Simulation summary

Calculations on W_{Hf}-O_{i} in m-HfO2 (charge -1, spin 1/2, about C1 symmetry, nucleus: W with 8 O at 1.96 to 2.33 Å, part of the defect and with the most spin) with HSE06 (remark: transition-metal guests' couplings missed their lab check; much of the isotropic part may be the PAW potential's error; the PAW potential made test molecules' isotropic parts too large; the orbital term is left out, and may be large; the isotropic part lacks core polarization; in a test radical the isotropic part was over 25% off the all-electron value) yield a principal ¹⁸³W hyperfine coupling constant (smallest in magnitude) of -98.0 MHz, a ¹⁸³W hyperfine tensor principal value of intermediate magnitude of -183 MHz and a largest-magnitude principal value of the ¹⁸³W hyperfine tensor of -204 MHz.